First-principles data

Task: estimate the PBEsol result for Pb substituting for Al in wurtzite AlN (space group P63mc) (under +1% of biaxial strain in the (0001) plane, 4.17% Pb).
Answer: cell length a 3.138 angstrom, length of lattice vector c 5.046 angstrom, ⟨dNN⟩ (dopant site, 4-fold coordination) 2.243 angstrom and ΔV_atom/V_atom 1.732 %

Task: estimate the PBE+SOC result for a (100) surface slab of MgSn (about 11 Å thick (on the ordered crystal's own axes), with Ag for the outermost Mg).
Answer: calculated band gap 0.00 eV

Q: What does PBE give for marcasite iron ditelluride?
A: The calculated smallest direct gap is 0.666 eV.

Q: What does PBEsol give for V(Hf)× in cubic Laves phase HfZn₂ (24-atom cell)?
A: The near-Fermi-level density of states (DOS, window half-width ≈ 0.4 eV) is 0.733 states/eV per atom.